Simulation summary

Formula & System & Method & Remark & Estimated kinetic energy remaining in the outward motion of Ge once free of the surface, given a recoil of 6.147 eV [eV] & Estimated kinetic energy remaining in the outward motion of Ge once free of the surface, given a recoil of 6.485 eV [eV] & Estimated kinetic energy remaining in the outward motion of Ge once free of the surface, given a recoil of 8.293 eV [eV] \\
\hline
bare Ge(100), with buckled dimers (p(2×2)) & recoil ejection of Ge from the surface, kick 25° from the outward normal at a random open azimuth to the Ge atom, which has 3 Ge-Ge bonds to the surface and is outermost, 1.28 nm² cell at 0 K & r²SCAN molecular dynamics & not checked against measurements & 0.03 & 0.36 & 1.97 \\